Simulation summary

orthorhombic Eu$_{2}$SiN$_{3}$H [No. 71] was studied in r2SCAN, where its incompressibility equals 153 GPa.
orthorhombic Cs$_{4}$CoSe$_{2}$I$_{2}$ [No. 71] was studied in r2SCAN+rVV10, where its calculated minimum vertical gap between the valence and conduction bands equals 1.27 eV.
Pr2O3 [P63/mmc] was studied in r2SCAN, where its D$_{calc}$ equals 6.70 g/cm^3. Experimentally, Pr2O3 (phase not stated) has a density of 7.07 g/cm³ (293 K).
Within r2SCAN, AgOsF6 [R-3] is found to have a formation energy per atom of -1.86 eV atom⁻¹.